Calculated properties

Compound  System  Theory  Remark  C_Q (e²qQ/h) of ⁶⁷Zn [MHz]  η (EFG)
low-density a-InGaZnO₄ model with ρ = 5.24 g·cm⁻³  Zn atom (bonded to 4 O at 1.93 to 2.07 Å), melt-quench model no. 3, without defects  r2SCAN  such values missed their lab check; a learned potential made the glass  19.5  0.80